## Cd3Hg2Se2Te3 [Cm]
PBEsol results
remark: doubtful: it relaxed to a cell whose proportions differ from the given one's by over 8%; without LO-TO splitting
highest phonon wavenumber at q = 0 (without LO–TO splitting): 185 cm-1